First-principles data

Cd2STe (Pmn21), (100) surface, 13.1 Å film / GGA-PBEsol / calculated E_gap: 1.34 eV
NbAu2Ag (R3m) / r2SCAN meta-GGA / calculated E_gap: 0.00 eV